DFT results

monolayer of Al2S2Se adopting the α-In2Se3 structure, layer sequence S–Al–Se–Al–S from top to bottom, uniform polarization switching, lattice not relaxed along the path by DFT (LDA) (remark: not checked against measurements) → uniform polarization reversal barrier 37.16 meV per 5-atom cell